Q: What does DFT-PBEsol give for InPt₂Te₃ (P3̄m1)?
A: The bulk resistivity at room temperature is 17.6 micro-ohm cm.

Q: What does DFT (r2SCAN) give for TiPd₂Cu (I4/mmm) (constrained to the HfPd₂Cu lattice)?
A: The bulk resistivity at room temperature is 16.1 micro-ohm cm.

Task: estimate the DFT-PBEsol result for TiNbSi (I4mm).
Answer: bulk resistivity at room temperature 38.7 micro-ohm cm

Q: What does DFT-PBEsol give for Ca₂Pt₃Ag (R3̄m)?
A: The bulk resistivity at room temperature is 21.5 micro-ohm cm.

Task: estimate the DFT-PBEsol result for Zr2Cu4ZnAl (P-3m1).
Answer: bulk resistivity at room temperature 30.7 micro-ohm cm

Task: estimate the DFT-PBEsol result for Co₄HfTiSi₄ (Cmmm).
Answer: bulk resistivity at room temperature 15.7 micro-ohm cm

Task: estimate the DFT-PBEsol result for MgAg2 (C2/c).
Answer: bulk resistivity at room temperature 4.2 micro-ohm cm

Q: What does DFT (r2SCAN) give for ZnPtAs (F-43m) (on the lattice of MgPtAs)?
A: The bulk resistivity at room temperature is 37.6 micro-ohm cm.

Q: What does DFT-PBEsol give for ScCu₂Ga₄ (R3̄m) (constrained to the ScIr₂Ga₄ lattice)?
A: The bulk resistivity at room temperature is 22.9 micro-ohm cm.

Q: What does DFT-PBEsol give for PtNiCuAl₃ (P3m1) (uniaxially strained by -1.2% along [11̄00])?
A: The bulk resistivity at room temperature is 10.1 micro-ohm cm.

Task: estimate the DFT (r2SCAN) result for TaTi₃C₂N₂ (P6̄m2).
Answer: bulk resistivity at room temperature 41.5 micro-ohm cm

Task: estimate the DFT-PBEsol result for L12 LaSn3 (Pm-3m).
Answer: bulk resistivity at room temperature 19.3 micro-ohm cm
When LaSn3 (Pm-3m) is measured, the resistivity is 19.5 μΩ cm (AuCu3 type, single crystal, 300 K, four-probe dc).

Task: estimate the DFT (r2SCAN) result for AuCuGa₄ (P4/mmm).
Answer: bulk resistivity at room temperature 10.7 micro-ohm cm

Q: What does DFT (r2SCAN) give for Sr2Zn (I4/mcm)?
A: The bulk resistivity at room temperature is 48.2 micro-ohm cm.

Task: estimate the DFT (r2SCAN) result for HfTa4NbC6 (P3m1).
Answer: bulk resistivity at room temperature 28.5 micro-ohm cm

Task: estimate the DFT (r2SCAN) result for SrTaIr (P4/nmm).
Answer: bulk resistivity at room temperature 18.6 micro-ohm cm

Task: estimate the DFT-PBEsol result for Ta₂VRh (P4/mmm).
Answer: bulk resistivity at room temperature 32.0 micro-ohm cm

Q: What does DFT-PBEsol give for Mo₂Al₂C (P6₃/mmc)?
A: The bulk resistivity at room temperature is 24.5 micro-ohm cm.

Q: What does DFT-PBEsol give for Be (P63/mmc) (+3.6% shear strain between [0001] and [11-20])?
A: The bulk resistivity at room temperature is 3.7 micro-ohm cm.
Experiment gives unstrained Be (P63/mmc) a resistivity of 4 μΩ cm (298 K, conductivity).

Q: What does DFT (r2SCAN) give for Zr₃RuPd₂Al₃ (P6̄2m)?
A: The bulk resistivity at room temperature is 47.2 micro-ohm cm.

Q: What does DFT-PBEsol give for SrPtZn (P6̄m2)?
A: The bulk resistivity at room temperature is 11.5 micro-ohm cm.

Q: What does DFT-PBEsol give for SrMg₂La (P4/mmm)?
A: The bulk resistivity at room temperature is 53.6 micro-ohm cm.

Q: What does DFT-PBEsol give for LuTiSn (P4/nmm)?
A: The bulk resistivity at room temperature is 48.5 micro-ohm cm.

Q: What does DFT (r2SCAN) give for TiTaWAg (P4mm)?
A: The bulk resistivity at room temperature is 35.9 micro-ohm cm.